DFT results

Formula, System, Method, Remark, Result
Zr4PtZn, "(100) thin film, film thickness ca. 11 Å, Miller indices {001} in the underlying tetragonal lattice, Ta substitution at the outermost Zr positions", PBEsol, -, mean distance to the nearest neighbour 2.732 Å; height between the outermost atoms 9.090 Å; distance from a replaced site to the nearest atom of the rest of the film 2.681 Å
c-BAs, "(110) face, film thickness 15.2 Å", LDA, doubtful: it includes the strain energy of another functional's geometry, surface energy 1.8 J/m²